Simulation summary

DFT-r2SCAN gives Al₂AuRbTe₄ (P-1, no. 2) a volume of 40.6 Å³/atom.
DFT-r2SCAN gives orthorhombic ZnGeN₂ (Pna2₁, no. 33) (temperature: 300, grain: 20) a lattice thermal conductivity in its best direction at 300 K by the Boltzmann equation in r2SCAN of 67.83 W/(m K), a mean lattice thermal conductivity with one isotope of each element at 300 K by the Boltzmann equation in r2SCAN of 69.54 W/(m K), a share of the heat-carrying phonons' scattering that is by four-phonon collisions at 300 K by the Boltzmann equation in r2SCAN of 3.8 %, a free path beyond which half of the heat is carried at 300 K by the Boltzmann equation in r2SCAN of 462.6 nm, a lattice thermal conductivity along a at 300 K by the Boltzmann equation in r2SCAN of 62.39 W/(m K) and a lattice thermal conductivity along b at 300 K by the Boltzmann equation in r2SCAN of 63.09 W/(m K).
r2SCAN+U gives NiCu₂O₃ (Pmmn, no. 59) a formation energy of -0.92 eV/atom.
DFT-HSE06 gives MoNaO₃ (P-1, no. 2) a computed least direct gap of 1.87 eV.
DFT-r2SCAN gives Sc₄MgNa₂Si₈O₂₄ (C2/m, no. 12) a formation energy of -3.18 eV/atom.
DFT-r2SCAN gives CsCl-type InPd a magnetic moment of 0.00 μB/atom.
DFT-r2SCAN predicts that ZnCN2 (R-3m) has a magnetic moment of 0.00 μB/atom.
DFT-r2SCAN predicts that LiAlSiS4 (I222) has a formation energy of -1.10 eV/atom.
DFT-HSE06 gives BeAg₂SiO₄ (I-4, no. 82) (remark: or more) a least vertical distance from the electrons' band to the next, near its edge, in HSE06 of 3 eV.
HSE06+D3 predicts that W13Mo12Se24S26 (P-6) has a computed least direct gap of 1.55 eV, a computed band gap with spin-orbit coupling of 1.44 eV, a density of 7.48 g/cm³ and an energy above competing phases of 25 meV/atom.
AMSET without the carriers' screening of phonons (r2SCAN's bands fitted to HSE06's, without spin-orbit coupling) predicts that KTl3Te2SeS (P21) (temperature: 300, bands: hse06, carriers: electrons, doping: 19) has a Seebeck coefficient with 10¹⁹ electrons per cm³ at 300 K by AMSET of -278 μV/K, a peak power factor with electrons at 300 K by AMSET of 11.8 μW/(cm K²), a peak power factor with electrons at 300 K by AMSET along the best axis of 22.0 μW/(cm K²), a ratio of the best axis's peak power factor with electrons at 300 K by AMSET to the worst axis's at that doping of 3.5 and a peak figure of merit with electrons at 300 K for an assumed lattice of 0.27.
DFT-PBEsol predicts that In₂NiBa₆ (P-62m, no. 189) (wavelength: 633, thickness: 10) has a mean absorption of a small sphere in water from 400 to 700 nm of 27.9 μm² per μm³, a mean absorption of a small sphere in water from 700 to 1350 nm of 6.5 μm² per μm³ and a mean ε2 of the transitions between bands from 800 to 2500 nm of 34.0.
r2SCANh predicts that AlCuAs₂ (P-42₁m, no. 113) has a volume of 20.2 Å³/atom.
DFT-HSE06 predicts that Au₂Ag₂SiSe₄ (C2, no. 5) has a computed least direct gap of 1.78 eV.
DFT-HSE06 gives Mg3ZnPo4 (P-43m) a computed least direct gap of 1.46 eV.
DFT-r2SCAN gives Sr2AlTa3O11 (R-3c) a density of 7.65 g/cm³, an energy above competing phases of 50 meV/atom and a cohesive energy of 6.93 eV/atom.
r2SCAN, with independent particles gives TaGeAs (Pnma) a film's extinction coefficient k at 365 nm of 2.70 and a film's refractive index n at 365 nm of 4.11.
r2SCAN+rVV10 gives KGeNbO₅ (Pna2₁, no. 33) a density of 3.85 g/cm³, an energy above competing phases of 37 meV/atom and a cohesive energy of 5.70 eV/atom.
Slack's formula on r2SCAN+U's elastic constants predicts that NiO₂ (Fd-3m, no. 227) has a lattice thermal conductivity at 300 K by Slack's formula of 11.4 W/(m K).
r2SCAN+U predicts that WCuO₄ (P-1, no. 2) has a shear modulus of 27 GPa and a Young's modulus of 70 GPa.
r2SCAN+rVV10 gives Sn₄Ag₃KSi₆As₁₂ (R3m, no. 160) (temperature: 300) a lattice thermal conductivity in its best direction at 300 K by the Boltzmann equation in r2SCAN of 0.99 W/(m K), a mean lattice thermal conductivity with one isotope of each element at 300 K by the Boltzmann equation in r2SCAN of 0.98 W/(m K), a share of the heat-carrying phonons' scattering that is by four-phonon collisions at 300 K by the Boltzmann equation in r2SCAN of 14.4 %, a free path beyond which half of the heat is carried at 300 K by the Boltzmann equation in r2SCAN of 24.6 nm, a lattice thermal conductivity along a at 300 K by the Boltzmann equation in r2SCAN of 0.99 W/(m K) and a lattice thermal conductivity along b at 300 K by the Boltzmann equation in r2SCAN of 0.99 W/(m K).
r2SCAN with the gap of HSE06, with independent particles gives Mg₂La₃Sb₃O₁₄ (R-3m, no. 166) a film's extinction coefficient k at 193 nm of 0.34 and a film's refractive index n at 193 nm of 2.33.
DFT-r2SCAN gives NbZrN (P4/mmm, no. 123) a volume of 14.2 Å³/atom.
r2SCANh gives Cs2LuGaO4 (P1) a computed least direct gap of 3.69 eV, a density of 5.55 g/cm³ and an energy above competing phases of 39 meV/atom.